a-LaAlO$_{3}$, reaction La-O + CH3OH → La-OCH3 + H-O of one molecule with one La-O bond, mean over 3 typical bonds by PBE0-D3(BJ) on r2SCAN+rVV10 geometries (remark: barely checked against measurements; a learned potential made the glass; probably about 0.2 eV too low, to judge by coupled cluster on molecules; the search is unsure in glasses with a metal; many such bonds gave no path; at some sites the attacked bond doesn't fully break; a higher saddle may lie on the way; at some sites it includes a lasting rearrangement of the glass) -> transition-state energy (relative to the free gas and the empty glass) 2.17 eV
a-In–Ga–Zn–O with cation ratio In:Ga:Zn = 2:1:2, O atom (bonded to 1 In, 1 Ga and 2 Zn; 2.61 Å from the defect) at an O vacancy holding one H (charge -1; as H on metal; the missing O was bonded to 2 In and 2 Zn; nearest metals In at 2.0 Å, Zn at 2.0 Å, In at 2.1 Å, Zn at 2.3 Å and Ga at 3.4 Å) by HSE06 on r2SCAN geometries (remark: such values missed their lab check; a learned potential made the glass; it may ionize in a larger cell; metals trap two of the electrons, and in HSE06 such forms are almost never as stable as charge +1) -> quadrupole coupling C_Q of ¹⁷O -3.19 MHz
shorted MFM stack of RhAl(110)/o-ZrO$_{2}$(001) (Pca21)/RhAl(110), 8 cation planes thick, CsCl-type RhAl strained to fit the film, abrupt single-domain model, polarization counted from cubic fluorite by TASK on r2SCAN+rVV10 geometries (remark: not checked against measurements) -> out-of-plane electric field in the film (negative if it opposes the polarization) 3.3 MV/cm
dissociation of adsorbed SiH$_{3}$N(CH$_{3}$)$_{2}$ into adsorbed N(CH$_{3}$)$_{2}$ and SiH$_{3}$ on the Co/Si-terminated CoSi(100) surface bearing 3.4 CO per nm², 1.17 nm² cell by harmonic transition-state theory on optB88-vdW//rev-vdW-DF2 (remark: the same calculation in rev-vdW-DF2 missed its lab check on clean surfaces' barriers; an adsorbed state may be short-lived; it may split as it lands; only an estimate, as no saddle converged; may be too fast, as any rise to the separated fragments isn't counted) -> log10 of the forward rate constant in s⁻¹ (200 °C) 0.6, log10 of the forward rate constant in s⁻¹ (300 °C) 2.9, log10 of the forward rate constant in s⁻¹ (400 °C) 4.5
cubic diamond (Fd-3m) with 0.781% substitution of C by As (dopant density 1.4×10²¹ cm⁻³), periodic array of neutral dopants, at the undoped r2SCAN lattice, no spin-orbit coupling by LAK on r2SCAN geometries (remark: the same calculation in HSE06 missed its lab check) -> optical effective mass (undoped host with as many electrons in rigid bands) 0.413 m_e, unscreened plasma energy (undoped host with as many electrons in rigid bands) 2.15 eV
bare tetragonal SrTiO3(001), TiO2-ended, ordered monolayer of the phosphonic acid C10H6F17O3P (R-PO(OH)2 → RPO3H* + H*, R = 1H,1H,2H,2H-perfluorodecyl, H* on a surface anion), 3.3 molecules per nm², 1 per cell by rev-vdW-DF2 (remark: not checked against measurements) -> reaction energy per molecule (from the uncoated surface and the gas, negative if favourable) -3.68 eV, reaction energy per area (from the uncoated surface and the gas, negative if favourable) -12.2 eV/nm²
germanium, C-vacancy complex (v$_{Ge}$–C$_{Ge}$), at the measured lattice, charge -1, spin 1/2, about Cs symmetry, nucleus: C with 3 Ge at 1.99 to 2.00 Å, part of the defect and with the most spin by DFT-HSE06 (remark: sensitive to the k-mesh) -> isotropic ¹³C hyperfine coupling a 98.3 MHz, axial ¹³C hyperfine coupling b (A∥ = a + 2b) 53.4 MHz, net spin on the atom (in its Voronoi cell) 0.623 electrons, net s spin on the atom (in its PAW sphere) 0.024 electrons, net p spin on the atom (in its PAW sphere) 0.308 electrons
near-interface V_O–F complex for SiO$_{2}$ on polar-face 4H-SiC, 2.6 Å into the amorphous SiO2 from interface 1, the Si face, (0001), of 4H-SiC against SiO2 by DFT-r2SCAN (remark: one site in one model; not checked against measurements) -> binding energy (positive if bound) relative to a free F atom (Fermi level at the VBM of 4H-SiC) 5.82 eV
α-cristobalite SiO$_{2}$(101) with a single-silanol density of 4.9 nm⁻², band of the rock of CH3 bonded to O (6 modes per cell) at the reacting site before the step O-Hf(OMe)3* → O-HfH(OMe)2* + H2C=O (earlier: Hf(OMe)4 monomer binds at O-H and loses OMe as MeOH), 1.6 nm² cell by rev-vdW-DF2 (remark: such values missed their lab check in r2SCAN+rVV10) -> harmonic wavenumber (intensity-weighted mean) 1142 cm-1
rhombohedral Bi2Se3 [R-3m], Ce on Bi's site by DD-RSH-CAM -> distance from the Ce atom to its nearest neighbour, Se (charge 0) 2.96 Å, displacement of the Ce atom from the lattice site (charge 0) 0.03 Å
gallium arsenide, vacancy-Zn pair (v$_{Ga}$–Zn$_{Ga}$), net spin 2 μB at charge 0 and 1 μB at charge -1 by DD-r2SCAN (remark: the same atoms are lower as another defect; it has rearranged away from the named sites; such values missed their lab check) -> vertical emission energy if radiative (electron capture at charge 0) 0.22 eV, vertical photoionization energy (hole release from charge 0) 1.13 eV
(Ga, Gd)-codoped w-AlN with Ga on 4.17% and Gd on 4.17% of cation sites, stress-free, one quasi-random Al44Ga2Gd2N48 cell by DFT-HSE06 (remark: this method missed its lab check; 4f levels left out) -> calculated band gap (counting any defect levels) 5.15 eV
cluster of 4 Mg atoms on adsorbate-free Si(100) in the p(2×2) buckled-dimer reconstruction, unreacted with the surface by r2SCAN+rVV10 (remark: this method missed its lab check; may include a change of the surface itself; an atom lies within the surface) -> energy of the heaped or upright form less the flat-lying form 1.86 eV
SiC [P63mc], cleavage on the (0001) plane, wurtzite structure, cut between atomic planes 1.90 Å apart, with Si outermost on one side and C on the other by DFT-r2SCAN (remark: may depend on the slab's thickness) -> largest atomic magnetic moment (rigidly separated, far apart) 0.44 μB
wurtzite beryllium oxide, B-B pair (B$_{Be}$–B$_{Be}$), charge -2 by DFT-r2SCAN (remark: such values missed their lab check, which had only other elements) -> initial-state Be 1s binding-energy shift from the perfect crystal (one atom 1.9 Å from the defect's centre) -2.40 eV, initial-state Be 1s binding-energy shift from the perfect crystal (one atom 2.0 Å from the defect's centre) -0.46 eV, initial-state Be 1s binding-energy shift from the perfect crystal (one atom 2.3 Å from the defect's centre) -0.99 eV, initial-state Be 1s binding-energy shift from the perfect crystal (one atom 3.1 Å from the defect's centre) -1.09 eV, initial-state Be 1s binding-energy shift from the perfect crystal (one atom 3.2 Å from the defect's centre) -0.50 eV, initial-state Be 1s binding-energy shift from the perfect crystal (one atom 3.3 Å from the defect's centre) -1.67 eV
formation of OH* and H* from H$_{2}$O* on the Rh(111) slab with Cp preadsorbed at a surface density of 1.9 nm⁻², 1.57 nm² cell by optB88-vdW//rev-vdW-DF2 (remark: not checked against measurements) -> reaction energy (each species adsorbed separately) -0.05 eV
amorphous indium-gallium oxide (1:2 In:Ga), O atom (bonded to 2 In and 2 Ga at 1.88 to 2.27 Å), defect-free, quenched sample 4 by DFT-r2SCAN (remark: such values missed their lab check; a learned potential made the glass) -> quadrupole coupling C_Q of ¹⁷O 1.75 MHz, field-gradient asymmetry η 0.26
reaction AlCpI2* → AlCpI* + I* on Al/Rh-terminated RhAl(110) by RPBE//rev-vdW-DF2 (remark: an adsorbate's ring lies on the surface, and has nearly left its metal) -> activation barrier from the adsorbed reactant 0.14 eV
zirconium [P6$_{3}$/mmc], substitutional Bi dopant (Bi$_{Zr}$) by RPBE on r2SCAN geometries (remark: not checked against measurements) -> solution energy (against bulk Bi) -0.50 eV
amorphous In-Zn oxide (In:Zn = 1:5), O atom (bonded to 4 Zn; 3.12 Å from the defect) at an O vacancy holding one H (charge +1; as H on metal; the missing O was bonded to 2 In and 2 Zn; nearest metals Zn at 2.0 Å, In at 2.2 Å, Zn at 2.3 Å, In at 2.4 Å and In at 2.8 Å) by DFT-r2SCAN (remark: not checked against measurements; a learned potential made the glass; without the cell's charged background, about 0.2 eV higher per unit of positive charge; with the core hole its sign may differ) -> initial-state O 1s binding-energy shift (relative to its element's mean in the defect-free film) -0.38 eV, initial-state O 1s binding-energy shift (relative to the same atom without the defect) 0.12 eV
near-interfacial V_O defect with one H atom added, a-HfO$_{2}$ on a-SiO$_{2}$, 1.5 Å into the amorphous SiO2 from interface 1 by DFT-r2SCAN (remark: one site in one model; the defect moves or rebonds away from this site; includes a wider rearrangement of the stack; not checked against measurements) -> binding energy (positive if bound) relative to a free H atom (Fermi level at the CBM of amorphous HfO2) 4.14 eV
interstitial Pt in amorphous Ti$_{42}$Si$_{8}$N$_{50}$, relaxed from the largest voids, mean over sites by DFT-r2SCAN (remark: a learned potential made the glass) -> Bader charge of Pt (at the easiest hop's saddle) -1.07 e, Bader volume of Pt (at the easiest hop's saddle) 26.2 Å³, magnetic moment of Pt (at the easiest hop's saddle) 0 μB, distance from Pt to its nearest atom (at the easiest hop's saddle) 2.20 Å
B diffusion along the coherent interface of W(001) with TiN(001), matched at 1:1 surface cells, rotated by 0°, TiN strained by 5.9% and 5.9% by DFT-PBEsol (remark: the same calculation in r2SCAN missed its lab check; an idealized interface) -> migration barrier of the interstitial B (along [010]) 2.24 eV, migration barrier of the interstitial B (along [-100]) 2.24 eV
corundum (alumina), As dopant on an Al site (As$_{Al}$), net spin 1 μB at charge -3 and 0 μB at charge -4, in a metastable form at charge -3 by DFT-r2SCAN (remark: one charge is never the lowest (negative U); an unsure charge correction; such energies were too low in their lab check) -> vertical photoionization energy (electron release from charge -4) 2.75 eV, vertical emission energy if radiative (hole capture at charge -4) 4.40 eV
splitting of surface-bound AlCl3 into surface-bound AlCl2 and Cl on the Al/Ir-terminated (110) face of IrAl already carrying 3.9 adsorbed aluminum atoms per square nanometer, cell cross-section 1.02 nm^2 by harmonic transition-state theory on r2SCAN+rVV10//rev-vdW-DF2 (remark: the same calculation in rev-vdW-DF2 missed its lab check on clean surfaces' barriers; may be too fast, as any rise to the separated fragments isn't counted) -> log10 of the reaction probability per collision from the gas (300 °C) 0.0
bare MgO(100), reaction MgCl2(PEt3)2* + 2 H* (on O) → Mg vacancy holding 2 H + MgCl2(PEt3)2(g) at a top Mg atom (originally bonded to 5 O), 1.41 nm² cell by HSE06-D3(BJ)//r2SCAN+rVV10 (remark: not checked against measurements; a state may be metastable; crowded by its periodic images) -> desorption energy of the etch product 3.39 eV
cobalt disilicide [Fm$\bar{3}$m], Zn diffusing by the vacancy mechanism, on Si's site, paired with a vacancy of Si, rich limits set by the pure elements or spontaneous vacancies, ignoring other compounds by PBEsol on r2SCAN geometries (remark: the same calculation in r2SCAN missed its lab check; a structure wasn't relaxed in its final electronic state; an upper bound; diffusion in real samples may be far faster) -> activation energy of diffusion with equilibrium vacancies (Co-rich) 3.01 eV, activation energy of diffusion with equilibrium vacancies (Si-rich) 3.88 eV
amorphous InGaZnO$_{4}$, O atom (bonded to 1 In, 1 Ga and 1 Zn; 3.04 Å from the defect) at interstitial H (charge -1; as H on metal; nearest metals Ga at 1.7 Å, Zn at 1.7 Å, Zn at 2.7 Å, Ga at 3.3 Å and Ga at 3.3 Å) by LAK on r2SCAN geometries (remark: such values missed their lab check; a learned potential made the glass; usually not the lowest form at this charge; includes a lasting rearrangement of the glass) -> quadrupole coupling C_Q of ¹⁷O 4.69 MHz
zinc oxide [P6$_{3}$mc], Sn replacing Zn at a screw-type threading dislocation with a c-type Burgers vector, Burgers vector [0001], line along [0001], lowest core structure found, one defect per 10.4 Å of line by DFT-r2SCAN -> distance from Sn to its nearest atom (at the core, charge +2) 2.03 Å, Löwdin charge of Sn (at the core, charge +2) 1.58 e, distance of its best site from the core's centre (charge +2) 1.7 Å, excess Voronoi volume of its best site in the clean core (charge +2) 7.7 %
interstitial Fe in a-SiCN:H with 39 at.% H, Fermi level at mid-gap by DD-PBE0 on r2SCAN geometries (remark: not checked against measurements; the glass is a bond-switching model) -> most stable charge state 0.00 e
wurtzite AlN [P63mc], Zn on Al's site next to a vacancy of N, charge +1, spin 1/2, about Cs symmetry, nucleus: Al with 4 N at 1.84 to 1.90 Å, 3.14 Å from the atom with the most spin by DFT-HSE06 -> quadrupole coupling eQVzz/h of ²⁷Al -3.80 MHz, field-gradient asymmetry η 0.37, net spin on the atom (in its Voronoi cell) 0.003 electrons, net s spin on the atom (in its PAW sphere) 0.001 electrons, net p spin on the atom (in its PAW sphere) -0.001 electrons
amorphous SiO2 with one OH group to six Si (modelled as Si36O75H6), reaction Si-O + HBr → Si-Br + H-O of one molecule with one Si-O bond, at one 1.63 Å bond picked for a low transition state, with the attacked Si bonded to 4 O, and the leaving O to 2 Si at an angle of 136° to the bond by r2SCAN+rVV10 (remark: the glass is a bond-switching model) -> zero-point correction to the energy of the molecule beside the bond before it reacts (relative to the free gas and the empty glass) 0.04 eV, zero-point correction to the reaction energy (from the free gas and the empty glass) 0.13 eV